First-principles data

## KOsF8 [P4/nmm, tetragonal]
HSE06 results
sizes of the largest moments within atomic spheres (Os): 0.51 μB

## SrCaMn2O6 [I-42m, tetragonal]
HSE06 results
sizes of the largest moments within atomic spheres (Mn): 2.55 μB

## Cs2SrIrO6 [Fm-3m, cubic]
HSE06 results
sizes of the largest moments within atomic spheres (Ir): 0.41 μB

## NiV3(PO4)6 [P1]
HSE06 results
sizes of the largest moments within atomic spheres (Ni): 0.96 μB

## NaSrVF6 [P312, trigonal]
HSE06 results
sizes of the largest moments within atomic spheres (V): 1.55 μB

## Sr8Co4Fe4O23 [Imm2, orthorhombic]
HSE06 results
sizes of the largest moments within atomic spheres (Fe): 3.58 μB
sizes of the largest moments within atomic spheres (Co): 2.96 μB
sizes of the largest moments within atomic spheres (O): 0.19 μB

## NaMn(SO4)2 [P-1, triclinic]
HSE06 results
sizes of the largest moments within atomic spheres (Mn): 3.35 μB

## La2CdCoO6 [R-3]
HSE06 results
sizes of the largest moments within atomic spheres (Co): 1.05 μB

## K2HgF6 [P-3m1, trigonal]
HSE06 results
sizes of the largest moments within atomic spheres (Hg): 0.59 μB
sizes of the largest moments within atomic spheres (F): 0.24 μB

## Fr2RbCeCl6 [Fm-3m, cubic]
HSE06 results
sizes of the largest moments within atomic spheres (Ce): 0.98 μB

## Ca2VO4 [I-42d, tetragonal]
HSE06 results
sizes of the largest moments within atomic spheres (V): 0.71 μB

## gillespite-type CaCrSi4O10
HSE06 results
sizes of the largest moments within atomic spheres (Cr): 3.05 μB